We ran DFT-r2SCAN on AgGa2NaS4 in I-42m (remark: doubtful) and found that its hole effective mass (harmonic mean over directions) is 1.093 m₀.
We ran SevenNet-l3i5 (machine-learned potential) on MgLaCoAl2 in P4/mmm and found that its C44 is 16.38 GPa, its isotropic Poisson ratio (VRH) is 0.320, its isotropic aggregate VP is 5.042 km s⁻¹, its transverse elastic wave velocity in the polycrystal is 2.592 km s⁻¹ and its Debye characteristic temperature from elastic data is 319.8 K.
We ran DFT-HSE06 on CSc2Sn in R-3m and found that its computed energy gap is 0.00 eV.
We ran non-SCC DFTB (tight binding) on beta-cristobalite O2Si in I-42d and found that its softest optical mode frequency at q = 0 (negative if unstable) is 135.0 1/cm.
We ran DFT-HSE06 on Ca3NSb in P63/mmc and found that its formation enthalpy is -1.08 eV/atom.
When ordered Ga0.2In0.8As in Cm is calculated with HISS, the atomic volume is 26.7 A^3/atom.
We ran SevenNet-0 (machine-learned potential) on Rb2BeO2 in Ibam and found that its bulk modulus B is 25 GPa.
We ran DFT-PBEsol on Al4BiIn2P5 in P3m1 and found that its DOS near EF (about ±0.4 eV) is 0.081 states/eV per atom, its Voigt–Reuss–Hill shear modulus is 30.58 GPa, its VRH-averaged elastic modulus E is 79.87 GPa, its C11 is 113.7 GPa, its C12 is 50.54 GPa and its C13 is 38.91 GPa.